## the gas-phase reaction Al(C2H5)2Cl → Al(C2H5)(CH2)Cl + CH3
PBE0-D3(BJ) results
remark: not checked against measurements
reaction enthalpy at 298 K: 340.2 kJ/mol
reaction entropy at 298 K and 1 bar: 169 J/(mol K)

## gas-phase reaction Pb(OEt)2 → PbH(OEt) + MeCHO
CCSD(T)//PBE0-D3(BJ) results
remark: not checked against measurements
reaction enthalpy at 298 K: 127.0 kJ/mol

## gas-phase reaction Ru(C2H5)Cp(CO) + Si(OH)2(OSiH3)2 → RuH(OSi(OH)(OSiH3)2)(C2H5)Cp(CO), second reactant: a molecular model of a geminal silanol; surface modeled: silica
r2SCAN-D4//ωB97X-D3(BJ) results
remark: not checked against measurements; a species has a lower, rearranged form
reaction enthalpy at 298 K: 1.3 kJ/mol

## the gas-phase reaction CH2CHCHCCH2 → CH2CCHCCH + H2
r2SCAN+rVV10//PBE0-D3(BJ) results
remark: not checked against measurements
reaction enthalpy at 298 K: 196.0 kJ/mol

## gas-phase reaction Al(iPr-amd)I2 → Al(iPr-amd)I + I, iPr-amd: N,N'-diisopropylacetamidinate
rev-vdW-DF2//PBE0-D3(BJ) results
remark: not checked against measurements
reaction enthalpy at 298 K: 341.7 kJ/mol

## reaction of ScCl<sub>3</sub> with SiH<sub>4</sub> to form Sc(SiH<sub>3</sub>)Cl<sub>2</sub> and HCl in the gas phase
r2SCAN-D4//ωB97X-D3(BJ) results
remark: not checked against measurements
reaction enthalpy at 298 K: 226.1 kJ/mol

## gas-phase ligand exchange Ni(CH2CHCH2)Cp + Zn(C2H5)2 → Ni(C2H5)Cp + Zn(CH2CHCH2)(C2H5)
ωB97M-V//ωB97X-D3(BJ) results
remark: not checked against measurements
reaction enthalpy at 298 K: 93.7 kJ/mol
Gibbs energy of reaction at 100 °C and 1 bar: 87.9 kJ/mol
Gibbs energy of reaction at 200 °C and 1 bar: 86.6 kJ/mol
Gibbs energy of reaction at 300 °C and 1 bar: 85.4 kJ/mol
Gibbs energy of reaction at 400 °C and 1 bar: 84.2 kJ/mol

## gas-phase reaction Al(tBu)Cl2 → AlHCl2 + Me2C=CH2
ωB97M-V//PBE0-D3(BJ) results
remark: not checked against measurements
reaction enthalpy at 298 K: 97.5 kJ/mol
Gibbs energy of reaction at 298 K and 1 bar: 53 kJ/mol
Gibbs energy of reaction at 500 K and 1 bar: 20 kJ/mol
Gibbs energy of reaction at 700 K and 1 bar: -12 kJ/mol

## gas-phase reaction Ru(cod)(CO)3 → Ru(CO)3 + cod, cod: 1,5-cyclooctadiene
r2SCAN-D4//PBE0-D3(BJ) results
remark: not checked against measurements
reaction enthalpy at 298 K: 244.7 kJ/mol

## the gas-phase reaction CH3C(CH2)OH → CH2C(CH2)OH + H
rev-vdW-DF2//PBE0-D3(BJ) results
remark: not checked against measurements
reaction enthalpy at 298 K: 369.5 kJ/mol

## gas-phase reaction Al(CH3CH(CH2)CH3)3 → Al(CH3CH(CH2)CH3) + CH3CH(CH3)CH2CH2CH(CH3)CH3
r2SCAN-D4//PBE0-D3(BJ) results
remark: not checked against measurements
reaction enthalpy at 298 K: 157.4 kJ/mol

## gas-phase reaction MoOF4 + C6H5OH → Mo(OC6H5)(OH)F4, second reactant: a molecular model of a phenolic hydroxyl; surface modeled: an oxidised carbon mask, or a resist
PW6B95-D3(BJ)//ωB97X-D3(BJ) results
remark: not checked against measurements
reaction enthalpy at 298 K: 6.0 kJ/mol

## the gas-phase reaction Rh(EtCp)(chd) → Rh(chd) + EtCp, chd: 1,3-cyclohexadiene
rev-vdW-DF2//PBE0-D3(BJ) results
remark: not checked against measurements; a structure keeps a stray imaginary mode
reaction enthalpy at 298 K: 438.8 kJ/mol

## gas-phase reaction SiMe(OMe)3 + HF → SiF(OMe)3 + CH4
r2SCAN-D4//PBE0-D3(BJ) results
reaction enthalpy at 298 K: -155.5 kJ/mol

## gas-phase reaction Rh(MeCp)(chd) → Rh(chd) + MeCp, chd: 1,3-cyclohexadiene
ωB97M-V//PBE0-D3(BJ) results
remark: not checked against measurements; unsure, as CCSD(T) disagrees; a structure keeps a stray imaginary mode
reaction enthalpy at 298 K: 429.2 kJ/mol

## gas-phase reaction SiCl(CH3)3 + cyclo[OSiH2OSiH2OSiH2] → Si(CH3)3(OSiH2OSiH2OSiH2Cl), second reactant: a molecular model of a siloxane ring of three Si; surface modeled: silica
PBE0-D3(BJ)//ωB97X-D3(BJ) results
remark: not checked against measurements
reaction enthalpy at 298 K: -24.9 kJ/mol

## the gas-phase reaction CoCp2 → Co + [CH]1[CH][CH][CH]([CH]2[CH][CH][CH][CH]2)[CH]1
optB88-vdW//PBE0-D3(BJ) results
remark: not checked against measurements; a ground state's spin is unsure
reaction enthalpy at 298 K: 481.6 kJ/mol

## homogeneous gas reaction MoOCl<sub>3</sub> + H<sub>2</sub>O → Mo(OH)<sub>2</sub>Cl<sub>3</sub> (addition route)
CCSD(T)//ωB97X-D3(BJ) results
remark: not checked against measurements
reaction enthalpy at 298 K: 21.3 kJ/mol

## gas-phase protolysis Mo(CH2CHCH2)Cp(CO)2 + N2H4 → Mo(NH2NH)Cp(CO)2 + CH3CHCH2
r2SCAN-D4//ωB97X-D3(BJ) results
remark: the same calculation in ωB97M-V missed its lab check on transition metals' reaction enthalpies
reaction enthalpy at 298 K: 1.6 kJ/mol

## gas-phase reaction HfCl3(NMe2) → HfHCl3 + MeN=CH2
ωB97M-V//PBE0-D3(BJ) results
remark: not checked against measurements
reaction enthalpy at 298 K: 225.2 kJ/mol
Gibbs energy of reaction at 298 K and 1 bar: 177 kJ/mol
Gibbs energy of reaction at 500 K and 1 bar: 143 kJ/mol
Gibbs energy of reaction at 700 K and 1 bar: 108 kJ/mol

## the gas-phase ligand exchange PtF6 + AlCl3 → PtClF5 + AlCl2F
r2SCAN-D4//ωB97X-D3(BJ) results
remark: not checked against measurements; strong spin-orbit coupling is left out
reaction enthalpy at 298 K: -95.6 kJ/mol

## gas-phase reaction WCl4 → WCl3 + Cl
r2SCAN+rVV10//PBE0-D3(BJ) results
reaction enthalpy at 298 K: 387.9 kJ/mol

## gas-phase reaction AlH2(Me-amd) → AlH2(CH3) + CH3NCNCH3, Me-amd: N,N'-dimethylacetamidinate
r2SCAN-D4//PBE0-D3(BJ) results
remark: not checked against measurements
reaction enthalpy at 298 K: 268.0 kJ/mol

## gas-phase reaction Al(CH3CH(CH2)CH3)2Cp → AlH(CH3CH(CH2)CH3)Cp + CH3C(CH2)CH3
RPBE//PBE0-D3(BJ) results
remark: the same calculation in ωB97M-V missed its lab check
reaction enthalpy at 298 K: 53.5 kJ/mol